SnGe2O6 in C2/c; HSE06; computed VBM–CBM gap: 4.3 eV